Relaxed structures from a DFT study of interstitial Co at the 90° Shockley partial in Si (Fd-3m)

They can include metastable forms and reference structures, such as a clean host or a free molecule. Learned potentials proposed many of the starting structures, and made any amorphous part.

The defect in the dipole's cell (CoSi576, charge -1), relaxed in r2SCAN:
577
Lattice="18.8433 -18.9121 -0.0004 21.0148 18.9121 -0.0003 0 0 15.3992" pbc="T T T"
Si 16.454 -12.991 0.047
Si 23.083 -12.991 0.042
Si 18.67 -12.203 0.038
Si 25.256 -12.156 0.034
Si 11.929 -9.851 0.032
Si 14.169 -9.049 -0.002
Si 9.706 -5.787 0.045
Si 32.948 6.662 0.049
Si 26.255 9.059 0
Si 28.495 9.859 0.032
Si 15.16 12.194 0.015
Si 21.753 12.212 0.038
Si 17.34 13.008 0.037
Si 23.968 13.001 0.047
Si 21.005 -16.152 0.101
Si 16.552 -15.352 0.091
Si 7.475 -6.654 0.051
Si 9.696 -3.371 0.066
Si 31.782 -2.87 0.093
Si 5.064 -2.746 0.107
Si 35.354 2.758 0.104
Si 8.648 2.9 0.126
Si 30.725 3.382 0.074
Si 4.338 3.568 0.1
Si 30.714 5.797 0.05
Si 17.238 15.36 0.093
Si 23.867 15.361 0.09
Si 19.416 16.163 0.097
Si 37.94 -0.391 0.19
Si 2.479 0.403 0.193
Si 4.737 -0.39 0.26
Si 35.678 0.4 0.252
Si 9.091 0.621 0.53
Si 31.329 -0.601 0.571
Si 29.056 -0.612 1.448
Si 11.361 0.63 1.42
Si 15.745 -0.398 1.689
Si 24.662 0.406 1.711
Si 26.374 -5.921 1.842
Si 26.436 -3.583 1.804
Si 13.15 -3.474 1.821
Si 19.904 -3.543 1.825
Si 28.65 -2.898 1.791
Si 15.451 -2.743 1.816
Si 22.141 -2.737 1.816
Si 22.406 -0.386 1.762
Si 18.008 0.39 1.753
Si 18.288 2.738 1.814
Si 24.97 2.752 1.824
Si 11.776 2.912 1.781
Si 20.523 3.546 1.826
Si 27.271 3.488 1.833
Si 13.991 3.598 1.799
Si 14.054 5.937 1.839
Si 15.294 -9.84 1.928
Si 21.949 -9.844 1.915
Si 28.523 -9.793 1.862
Si 17.526 -9.056 1.915
Si 24.145 -9.036 1.905
Si 30.74 -6.779 1.856
Si 17.561 -6.693 1.873
Si 24.168 -6.692 1.864
Si 13.086 -5.854 1.877
Si 19.795 -5.902 1.865
Si 20.633 5.906 1.864
Si 27.336 5.868 1.884
Si 16.26 6.706 1.858
Si 22.865 6.7 1.875
Si 9.687 6.802 1.857
Si 16.28 9.052 1.894
Si 22.899 9.064 1.916
Si 11.906 9.816 1.862
Si 18.478 9.856 1.913
Si 25.13 9.85 1.929
Si 17.692 -16.143 2.025
Si 19.889 -15.35 2.018
Si 13.089 -13.019 1.981
Si 19.786 -12.994 1.969
Si 15.317 -12.211 1.966
Si 21.983 -12.198 1.961
Si 10.814 -9.024 1.957
Si 10.827 -6.619 1.958
Si 32.919 -5.97 1.957
Si 6.318 -5.883 1.98
Si 32.852 -3.637 2.015
Si 6.244 -3.511 2.018
Si 34.986 -2.756 2.031
Si 8.465 -2.647 2.027
Si 31.956 2.655 2.036
Si 5.438 2.77 2.035
Si 34.177 3.52 2.019
Si 7.567 3.663 2.038
Si 7.509 5.995 1.965
Si 29.596 6.632 1.963
Si 29.609 9.036 1.96
Si 18.439 12.211 1.956
Si 25.106 12.221 1.966
Si 20.638 13.005 1.967
Si 20.533 15.362 2.014
Si 22.73 16.154 2.023
Si 1.406 -0.398 2.111
Si 39.01 0.408 2.11
Si 34.62 -0.408 2.21
Si 5.807 0.423 2.208
Si 8.087 -0.309 2.389
Si 32.339 0.32 2.428
Si 12.374 -0.304 3.416
Si 28.053 0.314 3.445
Si 25.757 -0.394 3.603
Si 14.668 0.405 3.587
Si 29.655 -3.735 3.743
Si 16.554 -3.54 3.748
Si 23.209 -3.528 3.746
Si 18.817 -2.753 3.747
Si 25.432 -2.739 3.724
Si 12.025 -2.645 3.737
Si 19.082 -0.402 3.687
Si 21.335 0.408 3.692
Si 14.998 2.749 3.715
Si 28.398 2.659 3.748
Si 21.608 2.759 3.748
Si 17.221 3.537 3.738
Si 10.773 3.76 3.732
Si 18.64 -9.843 3.845
Si 25.229 -9.821 3.834
Si 14.169 -9.049 3.848
Si 20.855 -9.048 3.835
Si 27.425 -9.044 3.789
Si 14.199 -6.668 3.806
Si 20.888 -6.69 3.794
Si 27.431 -6.723 3.771
Si 29.649 -6.041 3.772
Si 16.454 -5.903 3.793
Si 23.103 -5.885 3.785
Si 23.868 3.55 3.753
Si 17.325 5.893 3.777
Si 23.97 5.913 3.797
Si 10.78 6.065 3.77
Si 12.999 6.743 3.769
Si 19.54 6.697 3.792
Si 26.224 6.682 3.811
Si 13.003 9.064 3.789
Si 19.573 9.055 3.83
Si 15.202 9.833 3.826
Si 21.786 9.852 3.845
Si 16.552 -15.352 3.943
Si 16.455 -12.991 3.898
Si 23.084 -12.99 3.892
Si 18.67 -12.203 3.888
Si 25.256 -12.155 3.884
Si 11.929 -9.848 3.881
Si 7.474 -6.651 3.9
Si 9.705 -5.785 3.895
Si 9.695 -3.369 3.916
Si 30.73 3.379 3.927
Si 30.717 5.796 3.899
Si 32.948 6.665 3.9
Si 26.254 9.062 3.85
Si 28.493 9.864 3.881
Si 15.173 12.165 3.872
Si 21.753 12.213 3.886
Si 17.343 13.004 3.889
Si 23.968 13 3.896
Si 17.242 15.358 3.947
Si 23.869 15.361 3.941
Si 19.419 16.163 3.948
Si 21.007 -16.151 3.951
Si 31.785 -2.875 3.963
Si 5.066 -2.746 3.957
Si 37.942 -0.392 4.045
Si 2.483 0.403 4.04
Si 35.355 2.755 3.958
Si 8.647 2.898 3.976
Si 4.339 3.569 3.95
Si 4.74 -0.39 4.107
Si 35.681 0.398 4.117
Si 31.345 -0.602 4.425
Si 9.09 0.62 4.381
Si 29.071 -0.611 5.301
Si 11.36 0.628 5.271
Si 15.742 -0.396 5.538
Si 22.421 -0.386 5.608
Si 18.004 0.394 5.602
Si 24.685 0.405 5.553
Si 11.776 2.91 5.631
Si 13.99 3.595 5.649
Si 28.523 -9.795 5.712
Si 30.741 -6.779 5.709
Si 17.562 -6.692 5.723
Si 24.171 -6.69 5.715
Si 13.086 -5.853 5.727
Si 19.796 -5.9 5.715
Si 26.376 -5.919 5.693
Si 26.446 -3.58 5.657
Si 13.149 -3.473 5.671
Si 19.906 -3.542 5.676
Si 28.661 -2.893 5.652
Si 15.45 -2.742 5.666
Si 22.142 -2.735 5.667
Si 18.285 2.744 5.662
Si 24.973 2.752 5.67
Si 20.521 3.55 5.677
Si 27.272 3.487 5.678
Si 14.053 5.933 5.688
Si 20.63 5.909 5.715
Si 27.338 5.868 5.73
Si 16.262 6.694 5.708
Si 22.863 6.702 5.726
Si 9.687 6.801 5.707
Si 16.287 9.035 5.743
Si 11.905 9.816 5.712
Si 13.09 -13.016 5.829
Si 19.787 -12.993 5.819
Si 15.318 -12.21 5.817
Si 21.984 -12.197 5.811
Si 15.295 -9.839 5.778
Si 21.95 -9.843 5.765
Si 17.527 -9.055 5.765
Si 10.814 -9.022 5.807
Si 24.145 -9.034 5.755
Si 10.827 -6.618 5.808
Si 32.923 -5.981 5.797
Si 6.317 -5.884 5.831
Si 7.508 5.994 5.815
Si 29.595 6.639 5.808
Si 29.608 9.04 5.806
Si 22.897 9.065 5.766
Si 18.481 9.848 5.76
Si 25.129 9.85 5.78
Si 18.444 12.2 5.803
Si 25.104 12.221 5.817
Si 20.639 13.005 5.817
Si 17.694 -16.145 5.876
Si 19.89 -15.35 5.868
Si 32.868 -3.653 5.866
Si 6.243 -3.512 5.87
Si 34.993 -2.757 5.881
Si 8.465 -2.648 5.878
Si 31.957 2.651 5.889
Si 5.438 2.77 5.886
Si 34.176 3.524 5.87
Si 7.566 3.662 5.888
Si 20.531 15.362 5.868
Si 22.73 16.153 5.873
Si 1.413 -0.399 5.958
Si 39.021 0.407 5.961
Si 34.62 -0.412 6.073
Si 5.804 0.422 6.059
Si 8.085 -0.31 6.239
Si 32.34 0.314 6.3
Si 12.373 -0.304 7.266
Si 28.063 0.322 7.297
Si 14.667 0.405 7.438
Si 19.083 -0.4 7.532
Si 25.767 -0.391 7.455
Si 21.339 0.408 7.535
Si 27.427 -9.041 7.639
Si 20.89 -6.689 7.644
Si 27.439 -6.719 7.62
Si 29.655 -6.021 7.619
Si 16.454 -5.902 7.643
Si 23.105 -5.883 7.635
Si 29.697 -3.71 7.601
Si 16.554 -3.539 7.597
Si 23.212 -3.527 7.595
Si 18.816 -2.751 7.595
Si 25.436 -2.735 7.573
Si 12.025 -2.646 7.588
Si 14.997 2.749 7.566
Si 28.394 2.665 7.593
Si 21.61 2.759 7.597
Si 17.22 3.537 7.591
Si 23.872 3.548 7.602
Si 10.772 3.757 7.582
Si 17.325 5.893 7.632
Si 23.971 5.911 7.646
Si 10.779 6.062 7.62
Si 12.998 6.739 7.618
Si 19.539 6.698 7.644
Si 13.001 9.058 7.638
Si 16.458 -12.988 7.747
Si 23.084 -12.99 7.742
Si 18.672 -12.2 7.738
Si 25.256 -12.155 7.734
Si 11.93 -9.847 7.73
Si 18.642 -9.841 7.695
Si 25.231 -9.82 7.684
Si 14.17 -9.048 7.698
Si 20.856 -9.047 7.685
Si 14.2 -6.667 7.656
Si 9.705 -5.786 7.745
Si 30.716 5.807 7.74
Si 26.226 6.678 7.661
Si 32.948 6.668 7.748
Si 19.571 9.057 7.684
Si 26.255 9.059 7.7
Si 15.206 9.813 7.673
Si 21.786 9.852 7.696
Si 28.494 9.86 7.732
Si 15.187 12.141 7.7
Si 21.751 12.213 7.738
Si 17.351 12.995 7.732
Si 23.967 13 7.748
Si 21.005 -16.151 7.802
Si 16.555 -15.347 7.792
Si 7.474 -6.653 7.751
Si 9.695 -3.37 7.766
Si 31.845 -2.899 7.816
Si 5.064 -2.747 7.808
Si 35.362 2.759 7.801
Si 8.646 2.897 7.826
Si 30.718 3.398 7.763
Si 4.338 3.568 7.8
Si 17.236 15.342 7.795
Si 23.867 15.36 7.792
Si 19.411 16.162 7.798
Si 37.949 -0.392 7.89
Si 2.48 0.403 7.893
Si 4.737 -0.391 7.959
Si 35.698 0.407 7.962
Si 9.089 0.619 8.231
Si 31.359 -0.596 8.309
Si 11.359 0.628 9.121
Si 29.096 -0.597 9.151
Si 15.745 -0.396 9.387
Si 24.678 0.404 9.399
Si 26.379 -5.914 9.539
Si 26.452 -3.577 9.502
Si 13.15 -3.473 9.521
Si 19.905 -3.541 9.524
Si 28.665 -2.882 9.492
Si 15.451 -2.742 9.515
Si 22.141 -2.735 9.515
Si 22.416 -0.386 9.454
Si 18.007 0.393 9.451
Si 18.287 2.742 9.513
Si 24.976 2.75 9.521
Si 11.775 2.91 9.481
Si 20.523 3.549 9.526
Si 27.276 3.483 9.531
Si 13.99 3.596 9.499
Si 14.053 5.935 9.54
Si 15.295 -9.84 9.627
Si 21.951 -9.842 9.615
Si 28.512 -9.808 9.562
Si 17.527 -9.055 9.615
Si 24.147 -9.033 9.604
Si 30.711 -6.81 9.556
Si 17.562 -6.692 9.572
Si 24.174 -6.689 9.563
Si 13.086 -5.854 9.576
Si 19.795 -5.9 9.564
Co 32.839 -1.719 9.624
Si 20.631 5.908 9.565
Si 27.34 5.864 9.582
Si 16.261 6.7 9.562
Si 22.864 6.701 9.575
Si 9.681 6.791 9.557
Si 16.285 9.042 9.604
Si 22.898 9.064 9.616
Si 11.893 9.79 9.564
Si 25.129 9.849 9.629
Si 18.479 9.854 9.615
Si 17.691 -16.143 9.726
Si 19.888 -15.35 9.719
Si 13.09 -13.022 9.675
Si 19.787 -12.994 9.669
Si 15.316 -12.211 9.665
Si 21.984 -12.197 9.661
Si 10.815 -9.024 9.657
Si 10.828 -6.62 9.658
Si 32.926 -6.139 9.665
Si 6.317 -5.885 9.681
Si 32.883 -3.872 9.674
Si 6.243 -3.512 9.72
Si 34.976 -2.783 9.711
Si 8.465 -2.648 9.728
Si 31.944 2.651 9.71
Si 5.435 2.767 9.736
Si 34.169 3.514 9.708
Si 7.564 3.658 9.739
Si 7.504 5.988 9.665
Si 29.598 6.631 9.66
Si 29.61 9.035 9.658
Si 18.439 12.208 9.66
Si 25.105 12.22 9.667
Si 20.637 13.005 9.668
Si 20.527 15.361 9.716
Si 22.725 16.153 9.724
Si 1.407 -0.398 9.812
Si 39.014 0.407 9.812
Si 34.609 -0.412 9.889
Si 5.803 0.421 9.909
Si 8.084 -0.311 10.09
Si 32.271 0.392 10.292
Si 12.374 -0.304 11.116
Si 28.044 0.31 11.14
Si 25.753 -0.396 11.299
Si 14.668 0.405 11.288
Si 29.724 -3.691 11.424
Si 16.554 -3.54 11.447
Si 23.21 -3.53 11.442
Si 18.816 -2.752 11.445
Si 25.431 -2.74 11.418
Si 12.025 -2.646 11.438
Si 19.084 -0.401 11.382
Si 21.339 0.407 11.385
Si 14.998 2.748 11.416
Si 28.402 2.654 11.447
Si 21.61 2.759 11.447
Si 17.221 3.536 11.441
Si 10.772 3.757 11.433
Si 18.639 -9.844 11.544
Si 25.234 -9.815 11.534
Si 14.169 -9.049 11.547
Si 20.854 -9.049 11.534
Si 27.432 -9.032 11.488
Si 14.199 -6.668 11.506
Si 20.888 -6.691 11.493
Si 27.445 -6.707 11.468
Si 29.664 -6.006 11.47
Si 16.454 -5.902 11.492
Si 23.102 -5.887 11.482
Si 23.872 3.547 11.451
Si 17.325 5.893 11.483
Si 23.972 5.911 11.495
Si 10.779 6.062 11.471
Si 12.998 6.738 11.471
Si 19.54 6.698 11.494
Si 26.226 6.678 11.51
Si 13.002 9.057 11.492
Si 19.571 9.056 11.535
Si 26.255 9.058 11.55
Si 15.207 9.81 11.546
Si 21.786 9.852 11.546
Si 16.542 -15.354 11.64
Si 16.453 -12.993 11.596
Si 23.085 -12.988 11.592
Si 18.668 -12.204 11.587
Si 25.258 -12.152 11.584
Si 11.931 -9.851 11.58
Si 7.474 -6.654 11.601
Si 9.706 -5.787 11.595
Si 9.695 -3.37 11.616
Si 31.832 -2.717 11.571
Si 35.345 2.745 11.646
Si 30.731 3.375 11.614
Si 30.72 5.791 11.596
Si 32.951 6.662 11.596
Si 28.495 9.859 11.582
Si 15.187 12.136 11.612
Si 21.751 12.212 11.587
Si 17.345 13.006 11.593
Si 23.967 13 11.597
Si 17.218 15.359 11.635
Si 23.867 15.36 11.641
Si 19.402 16.158 11.646
Si 21.006 -16.151 11.652
Si 5.064 -2.747 11.658
Si 37.934 -0.396 11.739
Si 2.479 0.403 11.743
Si 8.646 2.897 11.676
Si 4.339 3.57 11.65
Si 4.736 -0.392 11.811
Si 35.668 0.388 11.791
Si 9.089 0.618 12.081
Si 31.215 -0.513 12.194
Si 11.36 0.628 12.971
Si 28.983 -0.601 13.05
Si 15.745 -0.397 13.237
Si 24.675 0.404 13.248
Si 26.443 -3.589 13.348
Si 28.655 -2.9 13.328
Si 22.415 -0.386 13.305
Si 18.007 0.392 13.301
Si 11.775 2.909 13.332
Si 28.524 -9.79 13.411
Si 30.742 -6.773 13.402
Si 17.562 -6.692 13.422
Si 24.167 -6.695 13.412
Si 13.086 -5.855 13.426
Si 19.795 -5.901 13.413
Si 26.371 -5.924 13.389
Si 13.15 -3.474 13.371
Si 19.905 -3.542 13.374
Si 15.451 -2.742 13.365
Si 22.141 -2.736 13.364
Si 18.287 2.741 13.363
Si 24.974 2.749 13.371
Si 20.523 3.548 13.376
Si 27.275 3.483 13.376
Si 13.99 3.594 13.35
Si 14.054 5.932 13.391
Si 20.632 5.908 13.415
Si 27.339 5.863 13.431
Si 16.263 6.692 13.418
Si 22.865 6.7 13.425
Si 9.687 6.805 13.406
Si 11.907 9.821 13.411
Si 13.092 -13.017 13.528
Si 19.784 -12.995 13.518
Si 15.318 -12.209 13.515
Si 21.982 -12.199 13.51
Si 15.295 -9.839 13.477
Si 21.948 -9.845 13.464
Si 17.527 -9.055 13.464
Si 10.815 -9.026 13.506
Si 24.143 -9.037 13.454
Si 10.828 -6.621 13.508
Si 6.318 -5.885 13.531
Si 32.908 -5.935 13.495
Si 32.834 -3.588 13.509
Si 7.51 5.996 13.515
Si 29.598 6.628 13.508
Si 16.287 9.032 13.464
Si 29.61 9.033 13.508
Si 22.898 9.064 13.466
Si 25.13 9.849 13.479
Si 18.479 9.851 13.467
Si 18.441 12.206 13.509
Si 25.105 12.22 13.516
Si 20.638 13.004 13.519
Si 17.689 -16.145 13.571
Si 19.886 -15.351 13.567
Si 6.244 -3.512 13.569
Si 34.982 -2.753 13.579
Si 8.465 -2.648 13.577
Si 31.958 2.665 13.587
Si 5.438 2.77 13.585
Si 34.179 3.524 13.563
Si 7.567 3.663 13.588
Si 20.526 15.36 13.561
Si 22.725 16.153 13.572
Si 1.406 -0.398 13.662
Si 34.606 -0.408 13.748
Si 39.011 0.406 13.656
Si 5.805 0.423 13.759
Si 8.085 -0.31 13.94
Si 32.333 0.342 14.002
Si 12.375 -0.305 14.966
Si 28.001 0.324 15.02
Si 14.669 0.404 15.138
Si 19.083 -0.402 15.233
Si 25.726 -0.394 15.165
Si 21.338 0.406 15.236
Si 27.425 -9.044 15.339
Si 20.888 -6.691 15.343
Si 27.43 -6.723 15.319
Si 29.649 -6.041 15.319
Si 16.454 -5.903 15.342
Si 23.102 -5.886 15.333
Si 29.653 -3.734 15.284
Si 16.554 -3.54 15.297
Si 23.208 -3.53 15.293
Si 18.817 -2.753 15.295
Si 25.431 -2.742 15.267
Si 12.025 -2.647 15.288
Si 14.998 2.747 15.266
Si 28.39 2.662 15.302
Si 21.61 2.757 15.297
Si 17.222 3.532 15.293
Si 23.872 3.547 15.301
Si 10.774 3.762 15.282
Si 17.328 5.886 15.335
Si 23.972 5.911 15.345
Si 10.781 6.067 15.319
Si 13 6.746 15.318
Si 19.54 6.697 15.345
Si 13.003 9.067 15.337
Si 18.639 -9.843 15.395
Si 25.229 -9.822 15.383
Si 20.854 -9.049 15.384
Si 14.199 -6.668 15.356
Si 26.226 6.678 15.359
Si 19.573 9.056 15.385
Si 15.196 9.852 15.376
Si 21.787 9.851 15.396
